harmonic transition-state theory on rev-vdW-DF2 run on the reaction MoCp(CO)2* → MoCp(CO)* + CO* on Mo(110) (remark: this method missed its lab check on barriers; close to its periodic image, so may depend on the cell's size) finished: lg(k_rev/s⁻¹) at 300 °C, site-normalised, unit coverages = 10.5